one adsorbed Cu atom on a (111)-oriented Rh substrate compressed by 3% along both in-plane directions by PBEsol → nearest-neighbour distance to Rh at the preferred adsorption site 2.47 angstrom, had at the global-minimum site (zero at the clean surface's outermost atom) 1.95 angstrom, q_Bader at the most stable adsorption site 0.20 e, Hirshfeld spin moment (absolute value) of the adsorbed atom at its global-minimum adsorption site 0.00 μB, energy in the hcp hollow less that in the fcc hollow 0.028 eV